* In4TeSeS2 [P3m1], Sb substituting for S (site 2 of 2), 1 in 8: r2SCAN+D4 (remark: doubtful: the moment doesn't fit the electron count, so bands are partly filled on this k-mesh) cell spin magnetic moment 0.777 Bohr magnetons, largest single-site spin moment (m_max) 0.114 Bohr magnetons